Calculated properties

Q: What does HSE06 on r²SCAN geometries give for a Ga atom (bonded to 4 O; 3.14 Å from the defect) at an O vacancy holding one H (charge +1; as H on metal; the missing O was bonded to 1 In, 1 Ga and 2 Zn; nearest metals Zn at 1.6 Å, In at 2.2 Å, Zn at 2.6 Å, Ga at 3.1 Å and In at 3.4 Å) in a-InGaZnO4 (cooling rate 270 K/ps) (remark: such values missed their lab check; a learned potential made the glass; includes a lasting rearrangement of the glass)?
A: The C_Q (e²qQ/h) of ⁷¹Ga is -24.6 MHz.